compound	system	functional	remark	result
Rh(acac)(CO)₂* → Rh(CH₃C(O)CHC(CH₂)O)(CO)₂* + H* on Rh(111) with 6.4 preadsorbed CH₃ per nm²	1.57 nm² cell, acac: acetylacetonate	optB88-vdW//rev-vdW-DF2	the same calculation in rev-vdW-DF2 missed its lab check on clean surfaces' barriers; the barrier may be too high, as the path starts above the reactants' lowest state; any barrier to entering the layer is left out	transition-state energy referenced to the vapor-phase reactant -1.34 eV
dissociation of adsorbed CH₃CH₂I into adsorbed CH₃CHI and H on CH₃-precovered Ru(0001) (5.9 CH₃ per nm²)	supercell area of 1.02 nm²	optB88-vdW//rev-vdW-DF2	the same calculation in rev-vdW-DF2 missed its lab check on clean surfaces' barriers; the barrier may be too high, as the path starts above the reactants' lowest state; any barrier to entering the layer is left out	transition-state energy referenced to the vapor-phase reactant 0.01 eV
the reaction MoOCl3* → MoCl3* + O* on Mo(110) precovered with 7.1 CH3 per nm²	1.12 nm² cell	RPBE//rev-vdW-DF2	the saddle has no imaginary mode on a rigid slab; the layer rearranges into a higher form than its reference, and a lower one may exist; further bonds break past the saddle	transition-state energy referenced to the vapor-phase reactant 0.49 eV; ΔΔE_TS (covered − clean, each vs. gas phase) 3.21 eV